We ran rev-vdW-DF2 on an interstitial phosphorus impurity just beneath the (110) face of molybdenum (1.8 P atoms/nm², most stable site 2.15 to 4.3 Å deep) (remark: in this small cell a structure with slid planes lies lower) and found that its vibrational frequency of P in the fixed host (lowest of three modes) is 351 cm⁻¹, its vibrational frequency of P in the fixed host (middle of three modes) is 419 cm⁻¹ and its vibrational frequency of P in the fixed host (highest of three modes) is 616 cm⁻¹.
When the P in-diffusion saddle point for the mixed Si–Ti termination of TiSi(210) (axes b < c < a, 1.0 P atoms/nm², between its most stable site on the surface and that up to 2.15 Å deep) is calculated with rev-vdW-DF2 (remark: the saddle leads to a state with a displaced host atom), the vibrational frequency of P in the fixed host (lower of two modes across the path) is 351 cm⁻¹ and the vibrational frequency of P in the fixed host (higher of two modes across the path) is 373 cm⁻¹.